Calculations on F6NbV (space group R-3) with r2SCAN+rVV10 yield an energy of formation of -3.23 eV per atom.
Calculations on Fe13Ir3 (space group Pm-3m) with r2SCAN yield an energy of formation of -0.13 eV per atom.
With vdW-DF-cx, we obtain for As4SiTe7 (space group P-3m1) an energy of formation of 0.01 eV per atom.
Calculations on La3SnO6 (space group R-3) with HSE06 yield an energy of formation of -2.98 eV per atom.
With r2SCAN, we obtain for cryolite-type Cl6Na3Sc an energy of formation of -2.24 eV per atom.
With r2SCAN, we obtain for Fe13Co3 (space group P4/mmm) an energy of formation of -0.10 eV per atom.
With r2SCAN, we obtain for AuBiLi3 (space group P21/m) an energy of formation of -0.54 eV per atom.
Calculations on NiAs-type AsTi with r2SCAN+rVV10 yield an energy of formation of -1.08 eV per atom.
Calculations on ScWO4 (space group P2/c) with r2SCAN+U yield an energy of formation of -2.88 eV per atom.
With r2SCAN, we obtain for Al7Fe5Ho (space group Imm2) an energy of formation of -0.36 eV per atom.
With r2SCAN+U, we obtain for CaCoGe2O6 (space group C2/c) an energy of formation of -2.16 eV per atom.
With r2SCAN, we obtain for MoO3Sr (space group Imma) an energy of formation of -2.64 eV per atom. When MoO3Sr (Pm-3m) is measured, the formation enthalpy is -306 kcal/mol (298 K).
Calculations on AlB6Ti2 (space group P6/mmm) with r2SCAN yield an energy of formation of -0.72 eV per atom.
With r2SCAN, we obtain for In2Si2O7 (space group C2/m) an energy of formation of -2.51 eV per atom.
With r2SCAN, we obtain for Ga2MoNi9 (space group P4/mmm) an energy of formation of -0.21 eV per atom.
With r2SCAN, we obtain for LaMg2Pd (space group Cmcm) an energy of formation of -0.54 eV per atom.